DFT results

tetragonal LaZnAl<sub>2</sub>Ge (space group I4mm) | GGA-PBEsol | formation enthalpy -0.48 eV atom⁻¹
SrRhAs (space group P213) | WC | cell volume per atom 23.0 Å³ per atom
orthorhombic aluminum antimonate (space group Cmcm) | SevenNet-l3i5 (machine-learned potential) | cell volume per atom 11.9 Å³ per atom
Rb4ZrTiAs4 (space group I222) | GGA-PBEsol | m<sub>h</sub>* (harmonic average over directions) 0.312 m0 | shear modulus (VRH average) 7.82 GPa | VRH-averaged elastic modulus E 20.94 GPa | Poisson's ratio (Hill) 0.338 | polycrystalline longitudinal elastic wave velocity v<sub>l</sub> 2.919 km/s
VCrB2 (space group Amm2) | TM | density of states within about 0.2 eV of the Fermi energy 0.547 states/eV per atom | ⟨v<sub>F</sub>⟩ 3.489 10⁵ m/s
La2Ni2SnSiAs2 (space group P4mm), +1% biaxial strain in the (001) plane, other dimensions held | HSE06 hybrid DFT | theoretical electronic band gap 0.00 eV
Y4SiPTeSe (space group Imma), C2/m order with 100% unlike pairs | r2SCAN meta-GGA | cell volume per atom 25.6 Å³ per atom
monoclinic Pd<sub>2</sub>In (space group C2/m) | HSE06 hybrid DFT | density of states within about 0.2 eV of the Fermi energy 0.232 states/eV per atom | shear modulus (VRH average) 48.13 GPa | VRH-averaged elastic modulus E 129.6 GPa | Poisson's ratio (Hill) 0.346 | polycrystalline longitudinal elastic wave velocity v<sub>l</sub> 4.318 km/s | speed of sound (shear waves, polycrystal) 2.095 km/s
hexagonal neptunium trifluoride (space group P6<sub>3</sub>/m) | r2SCAN meta-GGA | cell volume per atom 16.0 Å³ per atom
TaW6Al (space group R-3m) | PET-OMat-S (machine-learned potential) (remark: without LO-TO splitting) | top zone-centre optical mode 302 cm-1
tetragonal CrSn<sub>2</sub>O<sub>6</sub> (space group P4<sub>2</sub>/mnm), uniaxial strain ∥ [110]: -1.6% | r2SCAN meta-GGA | lattice parameter a 4.603 Å | c-axis lattice parameter 9.454 Å | theoretical density 6.390 g/cm^3 | average nearest-neighbor distance 1.942 Å | minimum distance from O to its nearest neighbors 1.882 Å | d<sub>max</sub> from O to its first coordination shell 2.096 Å
tetragonal Ni<sub>3</sub>Zn (space group I4/mmm) | DFT-LDA | magnetization M 0.22 Bohr magnetons per atom